First-principles data

methylated amorphous SiO$_2$ as a model for SiOCH, with 2.8 Si–CH$_3$ nm⁻² and 1.4 OH nm⁻², reaction C-H* + RuO4 → C-(RuO4·H)* at a full inhibitor layer of butanoic acid (bound by nPrCOOH + OH* → C4H7O2* + H2O; 0.7 per nm²), 10 Pa gas pressure, 1.45 nm² cell | transition-state theory on rev-vdW-DF2//r²SCAN+rVV10 (remark: not checked against measurements; one patch of a glass that a learned potential made; the slab may have a lower form; with estimated vibrations) | log10 of the net rate per site in s⁻¹, ignoring competing reactions (150 °C): -10.1 | log10 of the net rate per site in s⁻¹, ignoring competing reactions (250 °C): -8.4 | log10 of the net rate per site in s⁻¹, ignoring competing reactions (350 °C): -8.9
a-Si$_3$N$_4$ with an areal density of 4.3 per nm² for NH$_2$ and 4.3 per nm² for NH, reaction N-[C2H6ClSi]* + MoCl5 → N-MoCl4* + [C2H6ClSi]Cl at a full inhibitor layer of dichlorodimethylsilane (bound by SiMe2Cl2 + H* → SiC2H6Cl* + HCl; 2.6 per nm²), 10 Pa gas pressure, 1.16 nm² cell | transition-state theory on optB88-vdW//r²SCAN+rVV10 (remark: not checked against measurements; from a constrained structure, not a true saddle; its edge-sharing tetrahedra may be unusually reactive; its electronic state is in doubt; one patch of a glass that a learned potential made; the final products' energy is unknown; the slab has a lower form; with estimated vibrations) | log10 of the net rate per site in s⁻¹, ignoring competing reactions (250 °C): -31.2 | log10 of the net rate per site in s⁻¹, ignoring competing reactions (400 °C): -24.7 | log10 of the net rate per site in s⁻¹, ignoring competing reactions (550 °C): -20.5